First-principles data

Formula & Case & Method & Remark & Result \\
\hline
alpha-cristobalite SiO$_{2}$ (101) surface carrying 4.9 × 10¹⁴ single silanols/cm² & band of the O-H stretch of weakly hydrogen-bonded OH bonded to Si (one mode per cell) at the reacting site after the step O-H* + Hf(OMe)4 → O-Hf(OMe)3* + MeOH, 1.6 nm² surface cell & rev-vdW-DF2 & such values missed their lab check in r2SCAN+rVV10; the product may have lower forms & wave number (harmonic) 3605 cm⁻¹ \\
Si & carbon–tellurium complex ($\mathrm{C_{i}}$–$\mathrm{Te_{Si}}$), charge +2, C1 symmetry, local vibrational mode: the 3rd highest of 5, mostly of atoms other than the defect's C & HSE06 at r2SCAN's lattice & - & harmonic frequency calculated in the 64-atom host supercell with one k-point 569 cm⁻¹ \\
β-Si$_{3}$N$_{4}$(0001) surface terminated with 6.0 NH$_{2}$ and 6.0 NH per nm² & band of the antisymmetric N-H stretch of hydrogen-bonded NH2 bonded to Si (the lower in wavenumber of 2 such; 3 modes per cell) at the reacting site after the step N-MoF5* + NH3 → N-MoF4(NH2)* + HF (earlier: MoF6 binds at N-H and loses F as HF; one surface proton had also moved), 1.5 nm² surface cell & rev-vdW-DF2 & such values missed their lab check in r2SCAN+rVV10; the product may have lower forms & harmonic freq. (intensity-weighted avg.) 3459 cm⁻¹ \\